Calculated properties

With PBEsol, we obtain for GeSn (Pmna) (on the lattice of SiSn) a calculated band gap E$_{g}$ of 0.00 eV. Calculations on HfW$_{2}$C$_{2}$ (R-3m) with r2SCAN yield a N(E) within ~0.2 eV of E$_{F}$ of 0.418 states/eV per atom, a direction-averaged Drude plasma frequency of 6.169 eV, an intraband plasma frequency ω$_{p}$ (E ∥ ab) of 6.187 eV, a Drude plasma energy ħω_p along the c axis of 6.133 eV, a (ρλ)_avg over directions of 8.684 10⁻¹⁶ Ω m² and an in-plane ρ$_{0}$ × λ (⊥ c) of 8.906 10⁻¹⁶ Ω m². With PBEsol, we obtain for Na$_{2}$InSbBr$_{6}$ (R3) a bulk modulus B$_{0}$ of 17 GPa. Calculations on MgZnGeSiP4 (I-4) with PBEsol yield a cell volume per atom of 20.3 Å³/atom. Calculations on In$_{2}$Ge$_{2}$S$_{7}$ (Fd-3m) with PBEsol yield a cell volume per atom of 20.3 Å³/atom. With HSE06, we obtain for Mg$_{2}$AgInSe$_{4}$ (I-42m) (+1.5% (100) biaxial strain, out-of-plane dimension fixed) a calculated band gap E$_{g}$ of 2.08 eV. Measurements on GaPO4 (trigonal, P3121) find a formation enthalpy of -1413 kJ/mol. With SCAN, we obtain for GaPO$_{4}$ (I-4) (remark: doubtful: it includes the strain energy of another functional's geometry) a ΔH$_{f}$ of -2.35 eV atom⁻¹. Calculations on AlB2-type ZrB$_{2}$ (P6/mmm) (-2.4% strain applied along the [1-100] axis) with LAK yield a N(E) within ~0.2 eV of E$_{F}$ of 0.092 states/eV per atom, a strain energy of 11.01 meV per atom and an axial stress under uniaxial loading (tensile positive) of -14.20 GPa. With LDA, we obtain for PbGeTe4 (I422) (+0.5% biaxial strain in the (001) plane) a N(E) within ~0.2 eV of E$_{F}$ of 0.231 states/eV per atom, a strain energy of 0.351 meV per atom and an average in-plane normal stress (+ tensile, − compressive) of 0.445 GPa. With rev-vdW-DF2, we obtain for WMoS$_{3}$Te (P3m1) a cell volume per atom of 19.5 Å³/atom. With r2SCAN, we obtain for W$_{2}$MoC$_{2}$Si (Amm2) a N(E) within ~0.2 eV of E$_{F}$ of 0.393 states/eV per atom, a direction-averaged Drude plasma frequency of 3.516 eV and a (ρλ)_avg over directions of 16.97 10⁻¹⁶ Ω m². Calculations on AgLa$_{2}$Zn$_{3}$Al$_{4}$ (P-4m2) with r2SCAN yield a cell volume per atom of 20.3 Å³/atom. With r²SCANh, we obtain for HgZn5Te6 (C222) a calculated E$_{g}$^dir of 1.796 eV. With PBEsol, we obtain for Ti$_{2}$W$_{3}$ (R-3m) a resistivity ρ at 300 K of 23.4 μΩ·cm. With HSE06, we obtain for MgMn2Hg2Te5 (Imm2) (remark: not the ground state; without LO-TO splitting) a maximum zone-center phonon frequency (no LO-TO splitting) of 269 cm^-1. Calculations on AsNO (I2$_{1}$2$_{1}$2$_{1}$) with PBEsol yield a cell volume per atom of 15.2 Å³/atom.